First-principles data

Formula	Case	Theory	Interatomic distance d_C–C from the defect C, averaged over 4 adjacent C atoms [angstrom]
4H-silicon carbide	C_Si–Ge_Si complex, 4H, q = 0, Cs symmetry	RPBE at r²SCAN's lattice	1.664